DFT results

Crystal, Symmetry, Case, Theory, Remark, Result
TeSe3O8, "Ama2, no. 40", -, HSE06+D3(BJ), -, volume 14.7 Å³/atom
Ba2Mg2AlGa5, "C222, no. 21", -, DFT (PBEsol), doubtful: it relaxed to a cell whose proportions differ from the given one's by over 8%, "density of states N(E) averaged over approximately E_F ± 0.4 eV 0.367 states/eV per atom; modulus of rigidity (Hill average) 34.86 GPa; VRH Young's modulus 84.51 GPa; maximum phonon frequency at Γ (simulation cell) 250.9 cm-1; E_mix (ref. BaMgGa3 and BaMgAl3, both I-4m2) -20.30 meV/atom; ν_H 0.212"
orthorhombic perovskite SrZrO3, "Pnma, no. 62", -, r²SCAN50, -, theoretical bandgap 8.73 eV
Rh2CuSn, P4/mmm, -, DFT (PBEsol), -, resistivity ρ at 300 K 13.5 micro-ohm cm
ordered In0.5Al1.5Ru, "P4/mmm, no. 123", -, DFT (PBEsol), -, theoretical bandgap 0.00 eV
NbV2Mo3, "C2/m, no. 12", -, DFT (PBEsol), -, density of states N(E) averaged over approximately E_F ± 0.2 eV 0.745 states/eV per atom; modulus of rigidity (Hill average) 79.37 GPa; VRH Young's modulus 214.2 GPa; ν_H 0.349; polycrystalline longitudinal elastic wave velocity v_l 6.171 km/s; transverse acoustic velocity v_T in polycrystalline form 2.970 km/s
Ba2Y2Zn3Ag5, "P1, no. 1", -, HSE06 hybrid DFT, -, formation enthalpy -0.22 eV atom⁻¹
ScTa5, Cmmm, on the lattice of ScMo5, DFT (PBEsol), -, resistivity ρ at 300 K 36.3 micro-ohm cm
BaSiTe3, "P-1, no. 2", -, DFT (PBEsol), doubtful, static relative permittivity 18.4
ScSn2TaO6, "Amm2, no. 38", -, r2SCAN meta-GGA, -, volume 13.8 Å³/atom
Rb2PdH6, "Fm-3m, no. 225", +1.6% [110] uniaxial strain, MGGAC, -, theoretical bandgap 4.22 eV
CaMg2Al6C6, "P-31m, no. 162", -, DFT (PBEsol), -, "mean clamped-ion dielectric constant 8.496; average κ_L at room temperature 13.04 W/m·K; κ_L (⊥ c, 300 K) 14.87 W/m·K; c-axis component of the lattice thermal conductivity tensor at room temperature 9.366 W/m·K; average lattice thermal conductivity of the isotopically pure crystal at room temperature 13.23 W/m·K; static refractive index n(0) averaged over directions 2.915"